First-principles data

optB88-vdW gives Ru_{V} in C15 ZrV2 (substitution level 1/16) (remark: doubtful: it includes the strain energy of another functional's geometry) a substitution energy E_sub of -1.99 eV. PET-OMat-S (machine-learned potential) gives Cd_{Ga} in rhombohedral GaAlO3 (space group R3c) (substitution level 1/8) a substitution energy E_sub of 3.52 eV. PBE gives Si_{Al} (site 2 of 5) in trigonal ordered W0.5Mo0.5Al5 (space group P312) (substitution level 1/30) (remark: doubtful: it includes the strain energy of another functional's geometry) a substitution energy E_sub of 0.55 eV. r²SCAN predicts that B substituting for C in V2AlC MAX phase (space group P63/mmc) (1 in 8) has a substitution energy E_sub of 0.82 eV. MACE-MPA-0 (machine-learned potential) gives Bi_{Nb} in hexagonal Ta2NbN3 (space group P-62m) (substitution level 1/6) a substitution energy E_sub of 5.96 eV. SevenNet-l3i5 (machine-learned potential) gives Hf_{Nb} in D022 niobium trialuminide (space group I4/mmm) (substitution level 1/9) a substitution energy E_sub of 0.13 eV. PBE gives Ni_{Pd} in C15 CaPd2 (space group Fd-3m) (substitution level 1/16) a substitution energy E_sub of 0.69 eV. PBE gives Nb_{Ti} in tetragonal titanium mononitride (space group I4/mmm) (1-in-16 doping, with +2.25% equibiaxial strain parallel to (001)) a substitution energy E_sub of 1.29 eV. rev-vdW-DF2 predicts that In_{Hf} in trigonal WHfSTe3 (space group P3m1) (substitution level 1/4) has a substitution energy E_sub of 2.81 eV. PBE predicts that As_{O} in tetragonal LaOH (space group P4/nmm) (substitution level 1/8) has a substitution energy E_sub of 6.80 eV. PBE predicts that In substituting for Cu in CuSe2 (space group Pnnm) (1 in 8) (remark: doubtful: it includes the strain energy of another functional's geometry) has a substitution energy E_sub of -0.57 eV. r²SCAN predicts that Te_{Sb} in orthorhombic zinc monoantimonide (space group Pbca) (substitution level 1/16) has a substitution energy E_sub of 0.34 eV. PET-OMAD-S (machine-learned potential) predicts that Pb substituting for Ga in InGaPAs (space group P-4m2) (under +1.5% of biaxial strain in the (001) plane (on the ordered crystal's own axes), 1 in 8) has a substitution energy E_sub of 1.37 eV. MACE-MPA-0 (machine-learned potential) gives Bi substituting for Sn in Sn2GeSiO8 (space group C2/m) (1 in 6) a substitution energy E_sub of 2.87 eV. r²SCAN gives Ti_{Sc} in C15 ScNi2 (substitution level 1/8) (remark: doubtful: it includes the strain energy of another functional's geometry) a substitution energy E_sub of 0.58 eV. vdW-DF-C09 predicts that Cd_{Ga} (site 3 of 3) in rhombohedral ordered In0.25Ga0.75P (space group R3m) (+3% (0001) biaxial strain ({111} of the parent cubic lattice), 1 out of 12 replaced) (remark: doubtful: it includes the strain energy of another functional's geometry) has a substitution energy E_sub of 1.36 eV. PBE predicts that As_{Se} (site 1 of 6) in trigonal HfZrSnSe6 (space group P3m1) (substitution level 1/24) (remark: doubtful: it includes the strain energy of another functional's geometry) has a substitution energy E_sub of 1.45 eV. rev-vdW-DF2 gives As_{Se} (next to 2 Ge and 1 Sn) in monoclinic ordered Sn0.5Ge0.5Se2 (space group P2/m) (substitution level 1/16) a substitution energy E_sub of 0.64 eV. PET-OMat-S (machine-learned potential) predicts that Nb_{Zr} (next to 12 Al, 1 Ca and 3 Zr) in rhombohedral ordered Sr0.5Ca0.5ZrAl4 (space group R3m) (substitution level 1/8) has a substitution energy E_sub of 0.96 eV. r2SCAN+D3(BJ) predicts that O_{N} (next to 4 Si) in rhombohedral ordered Ge0.5Si2.5N4 (space group R-3m) (substitution level 1/16) (remark: doubtful: it includes the strain energy of another functional's geometry) has a substitution energy E_sub of 0.09 eV. PBE predicts that Tl substituting for Zn (site 1 of 3) in Zn3InAlO6 (space group R3m) (1 in 12) (remark: doubtful: it includes the strain energy of another functional's geometry) has a substitution energy E_sub of 2.56 eV. SevenNet-l3i5+D3(BJ) (machine-learned potential) predicts that B_{C} (site 2 of 2) in 4H-silicon carbide (substitution level 1/16) has a substitution energy E_sub of 1.75 eV. PBEsol predicts that Nb substituting for Zr in ZrWC2 (space group R-3m) (1 in 7) has a substitution energy E_sub of 1.06 eV. r²SCAN predicts that Al_{Mg} in tetragonal ordered Mg0.5Zn0.5O (space group P-4m2) (substitution level 1/8) (remark: doubtful) has a substitution energy E_sub of -0.02 eV.